Computed values

At the rev-vdW-DF2 level, Ru(cyclo[CH2CHCHCHCHCH]) adsorbed on Ru(0001) precovered with 9.8 O per nm² (1.02 nm² of surface per periodic cell) (remark: this method missed its lab check on clean surfaces; it binds differently on the clean surface) shows an adsorption energy penalty vs. the clean surface (positive = weaker binding) of 0.42 eV.